| Formula | System | Functional | Mean bond length ⟨d(Cu–O)⟩ [Å] | Mean bond length ⟨d(Cu–C)⟩ [Å] | Shortest intermolecular F···H distance [Å] | Shortest intermolecular C···H distance [Å] | Shortest intermolecular F···C distance [Å] | Shortest intermolecular Cu···C distance [Å] |
|---|---|---|---|---|---|---|---|---|
| solid Cu(C7H10)(tfac) (C7H10 has SMILES C=C(C)C#CCC) | molecular crystal, space group P-1, 2 formula units per primitive cell | rev-vdW-DF2 | 1.939 | 1.941 | 2.37 | 2.80 | 3.11 | 3.38 |